First-principles data

TiB2 (P6/mmm), Ca migration by the vacancy mechanism, on Ti's site, paired with a vacancy of Ti / RPBE on r2SCAN geometries (remark: not checked against measurements; activation energies built on it missed their lab check) / Em in the (001) plane: 5.56 eV / upper-bound activation energy for migration in three dimensions: 9.05 eV / highest saddle-point energy for solute jumps, relative to the most stable solute–vacancy pair: 3.36 eV
cassiterite (tin(IV) oxide), vacancy-assisted diffusion of substitutional sulfur on oxygen sites, path: the lowest for long-range travel along one line, charge +2 / HSE06 (remark: not checked against measurements) / migration barrier: 2.31 eV
MoC (P-6m2), Fe migration by the interstitial mechanism / PBEsol on r2SCAN geometries (remark: not checked against measurements) / Em in the (001) plane: 1.43 eV / upper-bound activation energy for migration in three dimensions: 3.88 eV / highest saddle-point energy along the Fe diffusion path relative to bulk Fe: 6.89 eV
copper dialuminide (CuAl2) (I4/mcm, no. 140), vacancy-assisted yttrium migration, on Al's site, paired with a vacancy of Al / RPBE on r2SCAN geometries (remark: not checked against measurements; an upper bound; activation energies built on it missed their lab check) / Em in the (110) plane: 1.97 eV / upper-bound activation energy for migration in three dimensions: 2.31 eV / highest saddle-point energy for solute jumps, relative to the most stable solute–vacancy pair: 1.70 eV
Ru2Al3 (I4/mmm), Bi migration by the vacancy mechanism, starting from Bi on Ru's site and a vacancy of Ru, whose lowest pair has Bi moved to Al's site / RPBE on r2SCAN geometries (remark: not checked against measurements; an upper bound; activation energies built on it missed their lab check) / Em in the (001) plane: 3.25 eV / upper-bound activation energy for migration in three dimensions: 6.79 eV / highest saddle-point energy for solute jumps, relative to the most stable solute–vacancy pair: 1.88 eV
molybdenum mononitride (MoN) (Pnma, no. 62), vacancy-assisted scandium migration, on Mo's site, paired with a vacancy of Mo, axes b < c < a / r²SCAN (remark: not checked against measurements; the perfect host can distort, which makes this less sure; a structure wasn't relaxed in its final electronic state; activation energies built on it missed their lab check) / Em in the (100) plane: 3.05 eV / upper-bound activation energy for migration in three dimensions: 3.44 eV / highest saddle-point energy for solute jumps, relative to the most stable solute–vacancy pair: 2.18 eV
columbium carbide (NbC) (Fm-3m, no. 225), vacancy-assisted potassium migration, on Nb's site, paired with a vacancy of Nb / RPBE on r2SCAN geometries (remark: not checked against measurements; the ideal crystal is unstable in this method; an upper bound; activation energies built on it missed their lab check) / barrier to long-range 3D migration: 4.29 eV / highest saddle-point energy for solute jumps, relative to the most stable solute–vacancy pair: 3.18 eV
TiAlN2 (I41/amd, no. 141), In_i diffusion, an ordered alloy / r²SCAN (remark: not checked against measurements) / barrier to long-range 3D migration: 3.16 eV / highest saddle-point energy along the In diffusion path relative to bulk In: 15.98 eV
c-boron nitride, Ga_i diffusion, path: the lowest for long-range travel, charge +1 / HSE06 (remark: not checked against measurements) / migration barrier: 5.52 eV
titanium monosilicide (TiSi) (Pnma, no. 62), Os_i diffusion, axes b < c < a / RPBE on r2SCAN geometries (remark: not checked against measurements) / diffusion barrier along [010]: 1.39 eV / barrier to long-range 3D migration: 1.60 eV / highest saddle-point energy along the Os diffusion path relative to bulk Os: 5.36 eV
Nb4N3 (I4/mmm, no. 139), vacancy-assisted gold migration, on Nb's site, paired with a vacancy of Nb / optB86b-vdW on r2SCAN geometries (remark: not checked against measurements; a lower resting form in this method isn't counted; activation energies built on it missed their lab check) / Em in the (001) plane: 3.78 eV / upper-bound activation energy for migration in three dimensions: 4.67 eV / highest saddle-point energy for solute jumps, relative to the most stable solute–vacancy pair: 2.05 eV
zirconium(IV) carbide (ZrC) (Fm-3m, no. 225), vacancy-assisted sodium migration, on Zr's site, paired with a vacancy of Zr / optB86b-vdW on r2SCAN geometries (remark: not checked against measurements; activation energies built on it missed their lab check) / barrier to long-range 3D migration: 5.61 eV / highest saddle-point energy for solute jumps, relative to the most stable solute–vacancy pair: 4.94 eV